First-principles data

InSn₃Au₂ (P6̄m2, hexagonal) by DFT-PBEsol => lowest zone-centre optic mode frequency (negative when imaginary) 19.20 cm-1
NaO3 (P21), at 10 GPa by hybrid DFT (HSE06) (remark: doubtful: the cells may differ in a second way, such as a distortion that only some of them made, so their differences needn't come from the stated change) => lowest zone-centre optic mode frequency (negative when imaginary) 111.4 cm-1
Pb₃FeSeTe₃ (R3m, rhombohedral) by SevenNet-l3i5 (machine-learned potential) (remark: not the ground state) => lowest zone-centre optic mode frequency (negative when imaginary) 12.63 cm-1
WC-type NbN (P-6m2) by AM05 => lowest zone-centre optic mode frequency (negative when imaginary) 530.3 cm-1
Au₂Cs₃I (Immm, orthorhombic) by DFT (r2SCAN) => lowest zone-centre optic mode frequency (negative when imaginary) 24.92 cm-1
In₂CsRbSe₄ (P6̄m2, hexagonal) by DFT-PBEsol => lowest zone-centre optic mode frequency (negative when imaginary) 31.54 cm-1
BiCa₂Sb₂ (Immm, orthorhombic) by hybrid DFT (HSE06) => lowest zone-centre optic mode frequency (negative when imaginary) 53.47 cm-1
ScTeH (P6̄m2, hexagonal) by PET-OMat-S (machine-learned potential) => lowest zone-centre optic mode frequency (negative when imaginary) 210.9 cm-1
ScAl3N4 (R3m), +1.5% biaxial strain in the (0001) plane by DFT-PBEsol => lowest zone-centre optic mode frequency (negative when imaginary) 102.0 cm-1, mean electronic dielectric constant ε∞ 5.428, long-wavelength index of refraction (isotropic average) 2.330, extraordinary minus ordinary refractive index -0.059
Hg₆MgTe₇ (R3m, rhombohedral), -0.8% strain applied along the [0001] axis by DFT-PBEsol => lowest zone-centre optic mode frequency (negative when imaginary) 12.75 cm-1
Pd₂NiTi (P4/mmm, tetragonal), pressure: 9 GPa by EAM (force field) => lowest zone-centre optic mode frequency (negative when imaginary) 137.6 cm-1
Ti4PdAg (Cmmm) by SevenNet-0 (machine-learned potential) => lowest zone-centre optic mode frequency (negative when imaginary) 44.66 cm-1
InAl2P2Sb (I-4m2) by DFT (r2SCAN) => lowest zone-centre optic mode frequency (negative when imaginary) 74.94 cm-1, lattice thermal conductivity at 300 K, averaged over x, y and z 30.94 W/(m·K), phonon thermal conductivity κph in the plane normal to c at 300 K 35.86 W/(m·K), lattice thermal conductivity (κxx + κyy + κzz)/3 at 300 K with one isotope per element 31.35 W/(m·K)
CdHgZnSe3 (Pmm2) by Stillinger-Weber (force field) => lowest zone-centre optic mode frequency (negative when imaginary) 39.76 cm-1
AlGaB₂As₄ (Amm2, orthorhombic) by DFT-PBEsol => lowest zone-centre optic mode frequency (negative when imaginary) 72.95 cm-1
Ba₃SrS₄ (R3̄m, rhombohedral), in the SrPb₃S₄ lattice by DFT-PBEsol => lowest zone-centre optic mode frequency (negative when imaginary) 74.34 cm-1, mean electronic dielectric constant ε∞ 5.598, long-wavelength index of refraction (isotropic average) 2.366, extraordinary minus ordinary refractive index 0.007
Al₂GaPAs₂ (I4̄m2, tetragonal) by PET-MAD-S 1.6 (machine-learned potential) => lowest zone-centre optic mode frequency (negative when imaginary) 87.97 cm-1, lattice thermal conductivity at 300 K, averaged over x, y and z 34.51 W/(m·K), phonon thermal conductivity κph in the plane normal to c at 300 K 39.05 W/(m·K), lattice thermal conductivity (κxx + κyy + κzz)/3 at 300 K with one isotope per element 35.01 W/(m·K)
chalcopyrite InCuSe₂, (110)-plane biaxial strain: +2.4% by DFT (LDA) => lowest zone-centre optic mode frequency (negative when imaginary) 61.42 cm-1
Mg₂BaS₃ (P3̄m1, trigonal) by DFT-PBEsol => lowest zone-centre optic mode frequency (negative when imaginary) 83.42 cm-1, mean electronic dielectric constant ε∞ 5.868, lattice thermal conductivity at 300 K, averaged over x, y and z 2.194 W/(m·K), phonon thermal conductivity κph in the plane normal to c at 300 K 2.243 W/(m·K), lattice thermal conductivity in the c direction at 300 K 2.096 W/(m·K), lattice thermal conductivity (κxx + κyy + κzz)/3 at 300 K with one isotope per element 2.209 W/(m·K)
CsRb2MnO4 (I-4) by hybrid DFT (HSE06) => lowest zone-centre optic mode frequency (negative when imaginary) 11.24 cm-1
Sr3Al2O6 (I4/mmm), +0.8% biaxial strain in the (001) plane by DFT (r2SCAN) => lowest zone-centre optic mode frequency (negative when imaginary) 94.09 cm-1, lattice thermal conductivity at 300 K, averaged over x, y and z 7.973 W/(m·K), phonon thermal conductivity κph in the plane normal to c at 300 K 8.916 W/(m·K), lattice thermal conductivity in the c direction at 300 K 6.088 W/(m·K), lattice thermal conductivity (κxx + κyy + κzz)/3 at 300 K with one isotope per element 7.996 W/(m·K)
Au₂InSb (R3̄m, rhombohedral) by DFT (LDA) (remark: doubtful: it relaxed to a cell whose proportions differ from the given one's by over 8%) => lowest zone-centre optic mode frequency (negative when imaginary) 74.27 cm-1
GeSi₁₀C (P3m1, trigonal) by DFT (r2SCAN) => lowest zone-centre optic mode frequency (negative when imaginary) 69.84 cm-1
Ra₂NaO₆Br (Fm3̄m, cubic) by optB88-vdW => lowest zone-centre optic mode frequency (negative when imaginary) 92.99 cm-1